DFT results

Crystal & Space group & Theory & Remark & Result \\
\hline
CdCuOS & P4/nmm & SevenNet-0 (machine-learned potential) & without LO-TO splitting & highest Γ-point phonon frequency 516 cm-1 \\
GeMoCSn & P$\bar{4}$m2 & r²SCAN+rVV10 & - & density of electronic states g(E) within roughly 0.2 eV on either side of the Fermi level 0.428 states/eV per atom \\